[r2SCAN+rVV10 with HSE06 band edges] Nb₂O₅(100) deposited on Al₆Ge₅(10-11): valence offset (film less substrate) = -3.73 eV, conduction offset (film less substrate) = -0.43 eV
[r2SCAN+rVV10] Si(111) on a Ba₂ZnAs₂(110) substrate: work of separation = 1.18 J/m², shortest distance across = 2.43 Å, interface dipole = 2.70 eV
[a dielectric-dependent hybrid + SOC] Ba₀.₅Pb₀.₅Hf₀.₅Ti₀.₅O₃/SrSnO₃ heterojunction on a (001) K₀.₅Na₀.₅NbO₃ substrate: hole barrier from the first layer into the second = 1.569 eV, computed first layer's gap = 3.446 eV, computed second layer's gap = 4.605 eV
[r2SCAN+rVV10] CuInS₂(110) on a Ge(110) substrate: work of separation = 1.65 J/m², shortest distance across = 2.35 Å, interface dipole = 0.05 eV
[r2SCAN+rVV10] Cu(001)/BaO-terminated BaTiO₃(001) interface (remark: this method failed a lab check: a work of adhesion's change between two substrates): work of separation = 0.57 J/m², work of adhesion (at most twice the metal's surface energy) = 0.57 J/m², contact angle = 136 degrees
[r2SCAN+rVV10] GdVO₄(110) on a ScAlCO(01-12) substrate: work of separation = 1.27 J/m², shortest distance across = 1.80 Å, interface dipole = 0.98 eV
[r2SCAN with HSE06 band edges] NiSi2 on Si(111), with segregated Te (remark: this method failed its lab check): electron barrier = 0.18 eV, hole barrier = 0.94 eV
[r2SCAN+rVV10 with HSE06 band edges] AgAlTe₂(110) deposited on BaSnF₆(01-12): valence offset (film less substrate) = 5.54 eV, conduction offset (film less substrate) = -0.25 eV